First-principles data

HSE06 (partly with r2SCAN force constants) + T-matrix and Boltzmann transport run on zinc-blende InAs in F-43m, Sb on As's site, neutral, 1e20 defects/cm³ (remark: the same calculation in r2SCAN missed its lab check) finished: average phonon-defect scattering rate at 0.5 THz = 0.014 ns⁻¹, average phonon-defect scattering rate at 1 THz = 0.52 ns⁻¹, average phonon-defect scattering rate at 1.5 THz = 17 ns⁻¹, average phonon-defect scattering rate at 2 THz = 11 ns⁻¹
r2SCAN + T-matrix and Boltzmann transport run on C in Fd-3m, Cd on C's site, charge +1, 3 unpaired electrons, no free-carrier scattering, 1e20 defects/cm³ (remark: this method missed its lab check on dopants that give free carriers; leaves out scattering by the defect's spin or reorientation) finished: average phonon-defect scattering rate at 4 THz = 22 ns⁻¹, average phonon-defect scattering rate at 6 THz = 260 ns⁻¹, average phonon-defect scattering rate at 8 THz = 43 ns⁻¹, average phonon-defect scattering rate at 12 THz = 50 ns⁻¹, average phonon-defect scattering rate at 16 THz = 110 ns⁻¹, average phonon-defect scattering rate at 24 THz = 120 ns⁻¹
HSE06 (partly with r2SCAN force constants) + T-matrix and Boltzmann transport run on GaInO4Zn in R3m, rhombohedral, Fe interstitial, modeled as ordered, net defect charge +3 e, 2S = 5, defects at 1 × 10²⁶ m⁻³, scattering by free carriers omitted (remark: the same calculation in r2SCAN missed its lab check on dopants that give free carriers; the defect's scattering is probably a little low; leaves out scattering by the defect's spin or reorientation; the real, disordered material conducts heat much less well) finished: average phonon-defect scattering rate at 0.5 THz = 0.065 ns⁻¹, average phonon-defect scattering rate at 1 THz = 1.2 ns⁻¹, average phonon-defect scattering rate at 1.5 THz = 14 ns⁻¹, average phonon-defect scattering rate at 2 THz = 76 ns⁻¹, average phonon-defect scattering rate at 3 THz = 130 ns⁻¹, average phonon-defect scattering rate at 4 THz = 160 ns⁻¹
PBEsol (partly with r2SCAN force constants) + T-matrix and Boltzmann transport run on monoclinic Ga2O3, substitutional Cr on the Ga site, Ga(oct) site, charge-neutral, spin S = 3/2, N_def = 1×10²⁶ m⁻³ (remark: the same calculation in r2SCAN missed its lab check; leaves out scattering by the defect's spin or reorientation; the longest shear waves are probably too slow) finished: average phonon-defect scattering rate at 1 THz = 0.040 ns⁻¹
r2SCAN + T-matrix and Boltzmann transport run on 4H-CSi, substitutional Sn on the C site, polytype 4H, h site of the C sublattice, defect charge +1, spin moment 1 μ_B, 1×10²⁰ defects per cm³, excluding scattering by free carriers (remark: this method missed its lab check on dopants that give free carriers; the defect's scattering is probably a little low; leaves out scattering by the defect's spin or reorientation; rough, as its electronic state depends on the k-points) finished: average phonon-defect scattering rate at 2 THz = 3.1 ns⁻¹, average phonon-defect scattering rate at 3 THz = 63 ns⁻¹, average phonon-defect scattering rate at 4 THz = 650 ns⁻¹, average phonon-defect scattering rate at 6 THz = 140 ns⁻¹, average phonon-defect scattering rate at 8 THz = 190 ns⁻¹, average phonon-defect scattering rate at 12 THz = 140 ns⁻¹
HSE06 (partly with r2SCAN force constants) + T-matrix and Boltzmann transport run on diamond-cubic Ge in Fd-3m, Ta on Ge's site, charge -1, 2 unpaired electrons, no free-carrier scattering, 1e20 defects/cm³ (remark: the same calculation in r2SCAN missed its lab check on dopants that give free carriers; leaves out scattering by the defect's spin or reorientation; from a small supercell, whose images affect the defect strongly) finished: average phonon-defect scattering rate at 0.5 THz = 0.099 ns⁻¹, average phonon-defect scattering rate at 1 THz = 2.1 ns⁻¹, average phonon-defect scattering rate at 1.5 THz = 31 ns⁻¹, average phonon-defect scattering rate at 2 THz = 180 ns⁻¹, average phonon-defect scattering rate at 3 THz = 76 ns⁻¹, average phonon-defect scattering rate at 4 THz = 20 ns⁻¹
HSE06 (partly with r2SCAN force constants) + T-matrix and Boltzmann transport run on zinc-blende AlAs in F-43m, F on As's site, charge +2, F relaxed off the site, no free-carrier scattering, 1e20 defects/cm³ (remark: the same calculation in r2SCAN missed its lab check on dopants that give free carriers; the defect's scattering is probably a little low) finished: average phonon-defect scattering rate at 0.5 THz = 0.086 ns⁻¹, average phonon-defect scattering rate at 1 THz = 1.6 ns⁻¹, average phonon-defect scattering rate at 1.5 THz = 11 ns⁻¹, average phonon-defect scattering rate at 2 THz = 58 ns⁻¹, average phonon-defect scattering rate at 3 THz = 100 ns⁻¹, average phonon-defect scattering rate at 4 THz = 120 ns⁻¹
r2SCAN + T-matrix and Boltzmann transport run on wurtzite GaN, substitutional Sb on the Ga site, q = +2, n_def = 1 × 10²⁰ cm⁻³, no scattering by free carriers (remark: this method missed its lab check on dopants that give free carriers; the defect's scattering is probably a little low) finished: average phonon-defect scattering rate at 1 THz = 0.035 ns⁻¹, average phonon-defect scattering rate at 1.5 THz = 0.21 ns⁻¹, average phonon-defect scattering rate at 2 THz = 0.76 ns⁻¹, average phonon-defect scattering rate at 3 THz = 6.5 ns⁻¹, average phonon-defect scattering rate at 4 THz = 53 ns⁻¹, average phonon-defect scattering rate at 6 THz = 36 ns⁻¹
HSE06 (partly with r2SCAN force constants) + T-matrix and Boltzmann transport run on sapphire (Al2O3), Ni interstitial, q = +2, S = 2/2, without phonon–carrier scattering, n_def = 1×10²⁰ cm⁻³ (remark: the same calculation in r2SCAN missed its lab check on dopants that give free carriers; the defect's scattering is probably a little low; leaves out scattering by the defect's spin or reorientation) finished: average phonon-defect scattering rate at 2 THz = 1.2 ns⁻¹, average phonon-defect scattering rate at 3 THz = 6.5 ns⁻¹, average phonon-defect scattering rate at 4 THz = 23 ns⁻¹, average phonon-defect scattering rate at 6 THz = 240 ns⁻¹, average phonon-defect scattering rate at 8 THz = 190 ns⁻¹, average phonon-defect scattering rate at 12 THz = 190 ns⁻¹
PBEsol (partly with r2SCAN force constants) + T-matrix and Boltzmann transport run on zinc-blende BP, substitutional O on the P site, q = -1, O relaxed off-site, no electron–phonon scattering, defect density 1e20 cm⁻³ (remark: the same calculation in r2SCAN missed its lab check on dopants that give free carriers; from a small supercell, whose images affect the defect strongly) finished: average phonon-defect scattering rate at 1.5 THz = 0.28 ns⁻¹, average phonon-defect scattering rate at 2 THz = 0.98 ns⁻¹, average phonon-defect scattering rate at 3 THz = 7.1 ns⁻¹, average phonon-defect scattering rate at 4 THz = 48 ns⁻¹, average phonon-defect scattering rate at 6 THz = 150 ns⁻¹, average phonon-defect scattering rate at 8 THz = 110 ns⁻¹
r2SCAN + T-matrix and Boltzmann transport run on 3C-GaP, substitutional Zn on the Ga site, q = -1, n_def = 1 × 10²⁰ cm⁻³, no scattering by free carriers (remark: this method missed its lab check on dopants that give free carriers; the defect's scattering is probably a little low) finished: average phonon-defect scattering rate at 0.5 THz = 0.0010 ns⁻¹, average phonon-defect scattering rate at 1 THz = 0.017 ns⁻¹, average phonon-defect scattering rate at 1.5 THz = 0.097 ns⁻¹, average phonon-defect scattering rate at 2 THz = 0.50 ns⁻¹, average phonon-defect scattering rate at 3 THz = 7.9 ns⁻¹
HSE06 (partly with r2SCAN force constants) + T-matrix and Boltzmann transport run on diamond cubic Si, Sn substitutional, N_defect = 1E+20 cm-3, zero defect charge (remark: the same calculation in r2SCAN missed its lab check) finished: average phonon-defect scattering rate at 1 THz = 0.35 ns⁻¹, average phonon-defect scattering rate at 1.5 THz = 2.8 ns⁻¹, average phonon-defect scattering rate at 2 THz = 21 ns⁻¹, average phonon-defect scattering rate at 3 THz = 220 ns⁻¹, average phonon-defect scattering rate at 4 THz = 83 ns⁻¹, average phonon-defect scattering rate at 6 THz = 74 ns⁻¹
HSE06 (partly with r2SCAN force constants) + T-matrix and Boltzmann transport run on BN in F-43m, cubic, F interstitial, q = +1, n_def = 1 × 10²⁰ cm⁻³, no scattering by free carriers (remark: the same calculation in r2SCAN missed its lab check on dopants that give free carriers; the defect's scattering is probably a little low; from a small supercell, whose images affect the defect strongly) finished: average phonon-defect scattering rate at 3 THz = 0.25 ns⁻¹, average phonon-defect scattering rate at 4 THz = 120 ns⁻¹, average phonon-defect scattering rate at 6 THz = 2.5 ns⁻¹, average phonon-defect scattering rate at 8 THz = 11 ns⁻¹, average phonon-defect scattering rate at 12 THz = 68 ns⁻¹, average phonon-defect scattering rate at 16 THz = 81 ns⁻¹
HSE06 (partly with r2SCAN force constants) + T-matrix and Boltzmann transport run on bixbyite In2O3 in Ia-3, cubic, Mg interstitial, q = +2, n_def = 1 × 10²⁰ cm⁻³, no scattering by free carriers (remark: the same calculation in r2SCAN missed its lab check on dopants that give free carriers; the defect's scattering is probably a little low) finished: average phonon-defect scattering rate at 0.5 THz = 0.025 ns⁻¹, average phonon-defect scattering rate at 1 THz = 0.51 ns⁻¹, average phonon-defect scattering rate at 1.5 THz = 3.6 ns⁻¹, average phonon-defect scattering rate at 2 THz = 17 ns⁻¹, average phonon-defect scattering rate at 3 THz = 110 ns⁻¹, average phonon-defect scattering rate at 4 THz = 120 ns⁻¹
PBEsol (partly with r2SCAN force constants) + T-matrix and Boltzmann transport run on beta-N4Si3, substitutional Au on the Si site, q = -3, Au relaxed off-site, no electron–phonon scattering, defect density 1e20 cm⁻³ (remark: the same calculation in r2SCAN missed its lab check on dopants that give free carriers; the defect's scattering is probably a little low; this method makes the pure crystal's conductivity far too high) finished: average phonon-defect scattering rate at 2 THz = 310 ns⁻¹, average phonon-defect scattering rate at 3 THz = 470 ns⁻¹, average phonon-defect scattering rate at 4 THz = 250 ns⁻¹, average phonon-defect scattering rate at 6 THz = 230 ns⁻¹, average phonon-defect scattering rate at 8 THz = 240 ns⁻¹, average phonon-defect scattering rate at 12 THz = 220 ns⁻¹
PBEsol (partly with r2SCAN force constants) + T-matrix and Boltzmann transport run on zinc-blende AlP in F-43m, Ti on Al's site, charge +1, no free-carrier scattering, 1e20 defects/cm³ (remark: the same calculation in r2SCAN missed its lab check on dopants that give free carriers; the defect's scattering is probably a little low) finished: average phonon-defect scattering rate at 1 THz = 0.28 ns⁻¹, average phonon-defect scattering rate at 1.5 THz = 1.7 ns⁻¹, average phonon-defect scattering rate at 2 THz = 6.9 ns⁻¹, average phonon-defect scattering rate at 3 THz = 110 ns⁻¹, average phonon-defect scattering rate at 4 THz = 86 ns⁻¹, average phonon-defect scattering rate at 6 THz = 56 ns⁻¹
PBEsol (partly with r2SCAN force constants) + T-matrix and Boltzmann transport run on wurtzite OZn, substitutional Er on the Zn site, q = +1, n_def = 1 × 10²⁰ cm⁻³, no scattering by free carriers (remark: the same calculation in r2SCAN missed its lab check on dopants that give free carriers; the defect's scattering is probably a little low) finished: average phonon-defect scattering rate at 1.5 THz = 93 ns⁻¹, average phonon-defect scattering rate at 2 THz = 73 ns⁻¹, average phonon-defect scattering rate at 3 THz = 41 ns⁻¹, average phonon-defect scattering rate at 4 THz = 23 ns⁻¹
HSE06 (partly with r2SCAN force constants) + T-matrix and Boltzmann transport run on wurtzite AlN in P63mc, hexagonal, Fe interstitial, q = +2, n_def = 1 × 10²⁰ cm⁻³, no scattering by free carriers (remark: the same calculation in r2SCAN missed its lab check on dopants that give free carriers; the defect's scattering is probably a little low) finished: average phonon-defect scattering rate at 2 THz = 0.74 ns⁻¹, average phonon-defect scattering rate at 3 THz = 4.1 ns⁻¹, average phonon-defect scattering rate at 4 THz = 14 ns⁻¹, average phonon-defect scattering rate at 6 THz = 67 ns⁻¹, average phonon-defect scattering rate at 8 THz = 120 ns⁻¹, average phonon-defect scattering rate at 12 THz = 150 ns⁻¹
HSE06 (partly with r2SCAN force constants) + T-matrix and Boltzmann transport run on zinc-blende GeSi in F-43m, interstitial H, ordered model, charge -1, no free-carrier scattering, 1e20 defects/cm³ (remark: the same calculation in r2SCAN missed its lab check on dopants that give free carriers; from a small supercell, whose images affect the defect strongly; the real, disordered material conducts heat much less well) finished: average phonon-defect scattering rate at 0.5 THz = 0.0051 ns⁻¹, average phonon-defect scattering rate at 1 THz = 0.089 ns⁻¹, average phonon-defect scattering rate at 1.5 THz = 0.55 ns⁻¹, average phonon-defect scattering rate at 2 THz = 2.8 ns⁻¹, average phonon-defect scattering rate at 3 THz = 45 ns⁻¹, average phonon-defect scattering rate at 4 THz = 24 ns⁻¹
r2SCAN + T-matrix and Boltzmann transport run on ZB InP, substitutional O on the P site, q = +1, n_def = 1 × 10²⁰ cm⁻³, no scattering by free carriers (remark: this method missed its lab check on dopants that give free carriers; the defect's scattering is probably a little low; the change in the bonds probably reaches beyond the atoms calculated) finished: average phonon-defect scattering rate at 0.5 THz = 0.0048 ns⁻¹, average phonon-defect scattering rate at 1 THz = 0.23 ns⁻¹, average phonon-defect scattering rate at 1.5 THz = 3.5 ns⁻¹, average phonon-defect scattering rate at 2 THz = 27 ns⁻¹, average phonon-defect scattering rate at 3 THz = 27 ns⁻¹
r2SCAN + T-matrix and Boltzmann transport run on zinc-blende GaSb, substitutional P on the Ga site, N_defect = 1E+20 cm-3, zero defect charge (remark: this method missed its lab check; rough, as its electronic state depends on the k-points) finished: average phonon-defect scattering rate at 0.5 THz = 1.2 ns⁻¹, average phonon-defect scattering rate at 1 THz = 68 ns⁻¹, average phonon-defect scattering rate at 1.5 THz = 94 ns⁻¹, average phonon-defect scattering rate at 2 THz = 45 ns⁻¹, average phonon-defect scattering rate at 3 THz = 11 ns⁻¹
HSE06 (partly with r2SCAN force constants) + T-matrix and Boltzmann transport run on rutile O2Sn, substitutional N on the O site, q = -1, n_def = 1 × 10²⁰ cm⁻³, no scattering by free carriers (remark: the same calculation in r2SCAN missed its lab check on dopants that give free carriers; the defect's scattering is probably a little low) finished: average phonon-defect scattering rate at 1.5 THz = 0.073 ns⁻¹, average phonon-defect scattering rate at 2 THz = 0.29 ns⁻¹, average phonon-defect scattering rate at 3 THz = 4.4 ns⁻¹, average phonon-defect scattering rate at 4 THz = 13 ns⁻¹, average phonon-defect scattering rate at 6 THz = 20 ns⁻¹, average phonon-defect scattering rate at 8 THz = 33 ns⁻¹
HSE06 (partly with r2SCAN force constants) + T-matrix and Boltzmann transport run on monoclinic HfO2 in P21/c, monoclinic, substitutional H on the O site, 1×10²⁰ defects per cm³ on 3-coordinated O sites, each of charge +1, excluding phonon scattering by free carriers (remark: the same calculation in r2SCAN missed its lab check on dopants that give free carriers; the defect's scattering is probably a little low; the host's anharmonic force constants fit less well than usual) finished: average phonon-defect scattering rate at 1.5 THz = 1.2 ns⁻¹, average phonon-defect scattering rate at 2 THz = 4.5 ns⁻¹, average phonon-defect scattering rate at 3 THz = 18 ns⁻¹, average phonon-defect scattering rate at 4 THz = 26 ns⁻¹, average phonon-defect scattering rate at 6 THz = 46 ns⁻¹, average phonon-defect scattering rate at 8 THz = 56 ns⁻¹
PBEsol (partly with r2SCAN force constants) + T-matrix and Boltzmann transport run on zinc-blende AsB, substitutional F on the As site, 1×10²⁰ defects per cm³ in the -1 charge state, 1 unpaired spin each, F displaced from the lattice site, without phonon-carrier scattering (remark: the same calculation in r2SCAN missed its lab check on dopants that give free carriers; leaves out scattering by the defect's spin or reorientation) finished: average phonon-defect scattering rate at 1.5 THz = 1.9 ns⁻¹, average phonon-defect scattering rate at 2 THz = 7.8 ns⁻¹, average phonon-defect scattering rate at 3 THz = 120 ns⁻¹, average phonon-defect scattering rate at 4 THz = 110 ns⁻¹, average phonon-defect scattering rate at 6 THz = 92 ns⁻¹, average phonon-defect scattering rate at 8 THz = 76 ns⁻¹